First-principles data

VN (space group P-6m2), Ru migration by the interstitial mechanism / PBEsol on r2SCAN geometries (remark: not checked against measurements) / ΔE (true interstitial − most stable form, on a host atom's site): 0.81 eV